Computed values

When the reaction CBr4(g) → CBr3* + Br* (dissociative adsorption; CBr3 goes to the In atom and Br to the As atom) at two bonded surface atoms (bare In and bare As) on bare InAs(110) (slab model with a 1.57 nm² lateral cell) is calculated with HSE06-D3(BJ)//r2SCAN+rVV10 (remark: r2SCAN+rVV10 missed its lab check on barriers; its electronic state is in doubt; other bonds change too; the saddle may be that of another motion), the activation barrier (from an intermediate) is 0.97 eV, the transition-state energy (relative to the separated reactants) is -0.15 eV and the reverse barrier (from an intermediate) is 1.21 eV. When the band of the Si-O stretch of OH bonded to Si (mixed with the motion of the slab's own bonds; 2 modes per cell) at the reacting site after the step O-H* + Si(nPr)Cl3 → O-Si(nPr)Cl2* + HCl on α-cristobalite SiO2(101) slab bearing 4.9 single silanols (≡Si-OH) per square nanometer of surface (computational cell 1.6 nm² in area) is calculated with r2SCAN+rVV10 (remark: such values missed their lab check in r2SCAN+rVV10; the product may have lower forms), the harmonic wavenumber (intensity-weighted mean) is 977 cm-1 and the harmonic wavenumber with D in place of H is 954 cm-1. When the reaction NH3 → NH2* + H* (dissociative adsorption) on GaAs(110) clean surface (slab model with a 1.35 nm² lateral cell) is calculated with transition-state theory on r2SCAN+rVV10 (remark: this method missed its lab check on barriers), the log10 of the rate of crossing the barrier in s⁻¹ (from the gas at 1 Torr, per free site, 400 °C) is -2.3, the log10 of the rate constant of crossing the barrier in s⁻¹ (from the adsorbed state, 100 °C) is -12.5, the log10 of the rate constant of crossing the barrier in s⁻¹ (from the adsorbed state, 200 °C) is -7.1, the log10 of the rate constant of crossing the barrier in s⁻¹ (from the adsorbed state, 300 °C) is -3.5 and the log10 of the rate constant of crossing the barrier in s⁻¹ (from the adsorbed state, 400 °C) is -1.0. When the H interstitial near the SiO2/Si(001) interface (model 2) (1.2 Å into the Si from interface 1, bonded to 2 Si at charge +1, bonded to 1 O at charge -1, Fermi level at the VBM of Si, against H2 molecules) is calculated with r²SCAN (remark: one site in one model; not checked against measurements), the formation energy (charge +1) is 0.46 eV and the formation energy (charge 0) is 0.75 eV. We ran LAK on r2SCAN geometries on a Zn atom (bonded to 4 O; 2.51 Å from the defect) at interstitial H (charge -1; as a hydroxyl; nearest metals Ga at 2.4 Å, Zn at 2.5 Å, Zn at 2.6 Å, Zn at 2.6 Å and Ga at 2.7 Å) in amorphous Ga-Zn-O with Ga:Zn = 2:1 (remark: such values missed their lab check; a learned potential made the glass; metals trap two of the electrons; includes a lasting rearrangement of the glass) and found that its quadrupole coupling C_Q of ⁶⁷Zn is 24.1 MHz. When a Ga atom (bonded to 5 O; 3.75 Å from the defect) at an O vacancy holding one H (charge -1; as H on metal; the missing O was bonded to 3 Ga; nearest metals Ga at 1.4 Å, Ga at 1.9 Å, Ga at 2.0 Å, Ga at 3.2 Å and Ga at 3.5 Å) in amorphous In-Ga-O with In:Ga = 1:5 is calculated with r²SCAN (remark: such values missed their lab check; a learned potential made the glass; metals trap two of the electrons, and in HSE06 such forms are almost never as stable as charge +1; the sign means little, as η is near 1), the quadrupole coupling C_Q of ⁷¹Ga is -10.7 MHz and the field-gradient asymmetry η is 0.91. We ran binary-encounter-Bethe (BEB) theory on Hartree-Fock orbitals with an ωB97M-V threshold on gaseous ZnMe(SiH3) (name: methyl(silyl)zinc) (remark: this method missed its lab check) and found that its peak total electron-impact ionization cross section is 10.5 Å². We ran r²SCAN on antipolar orthorhombic (Pbca) Hf0.5Zr0.5O2 with Y on 12.5% of the cation sites and F on 6.25% of the anion sites (stress-free, one quasi-random Hf14Zr14Y4O60F4 cell) (remark: not checked against measurements) and found that its shortest edge of the pseudocubic cell is 5.071 Å, its middle edge of the pseudocubic cell is 5.135 Å and its longest edge of the pseudocubic cell is 5.278 Å. We ran rev-vdW-DF2 on MoO2I2 adsorbed on O-precovered Mo(321) with 10.8 O atoms per nm² (slab area 1.11 × 10⁻¹⁴ cm² per cell) (remark: this method missed its lab check on clean surfaces; the layer rearranges into a higher form than its reference, and a lower one may exist; it may split as it lands) and found that its adsorption energy (negative if bound) is -3.54 eV and its change in adsorption energy from the clean surface (positive if weaker) is 3.53 eV. When an O atom (bonded to 1 In, 1 Ga and 2 Zn; 3.94 Å from the defect) at interstitial H (charge -1; as a hydroxyl; nearest metals In at 2.6 Å, In at 2.7 Å, In at 2.7 Å, In at 2.8 Å and In at 2.9 Å) in amorphous indium gallium zinc oxide with an atomic ratio of In:Ga:Zn = 2:3:1 is calculated with r²SCAN (remark: such values missed their lab check; a learned potential made the glass; it may ionize in a larger cell; metals trap two of the electrons, and in HSE06 such forms are almost never as stable as charge +1; includes a lasting rearrangement of the glass), the quadrupole coupling C_Q of ¹⁷O is 1.87 MHz and the field-gradient asymmetry η is 0.64. When the ligand transfer F* + SiBr4 → Br* + SiFBr3, which hands Br to a top Al atom (originally bonded to 5 F) on α-AlF3(01-12), five-coordinated site (periodic surface cell, 1.92 nm² in area) is calculated with transition-state theory on ωB97M-V//r2SCAN+rVV10 (remark: r2SCAN+rVV10 missed its lab check on barriers; the products lie above the transition state), the log10 of the rate of crossing the barrier in s⁻¹ (from the gas at 1 Torr, per free site, 250 °C) is 4.3, the log10 of the rate of crossing the barrier in s⁻¹ (from the gas at 1 Torr, per free site, 350 °C) is 3.6, the log10 of the rate constant of crossing the barrier in s⁻¹ (from the adsorbed state, 150 °C) is 10.8, the log10 of the rate constant of crossing the barrier in s⁻¹ (from the adsorbed state, 250 °C) is 11.2 and the log10 of the rate constant of crossing the barrier in s⁻¹ (from the adsorbed state, 350 °C) is 11.4. We ran DFT-LDA on polar orthorhombic (Pca21) HfO2 with La on 6.25% of the cation sites and Nb on 6.25% of the cation sites ((001) film at 0% biaxial strain, one quasi-random Hf28La2Nb2O64 cell, uniform polarization reversal with the polar and spacer layers swapping roles) (remark: the same calculation in r2SCAN+rVV10 missed its lab check; real films switch at far lower fields) and found that its intrinsic coercive field from the path's steepest slope (forward) is 16.0 MV/cm and its intrinsic coercive field from the path's steepest slope (backward) is 30.7 MV/cm.